First-principles data

Task: estimate the vdW-DF2 result for the NH2 + bare TiN(111) (Ti-terminated) system (non-dissociative adsorption, θ = 1.08 nm⁻²).
Answer: shortest adsorbate–surface N–Ti distance 2.20 Å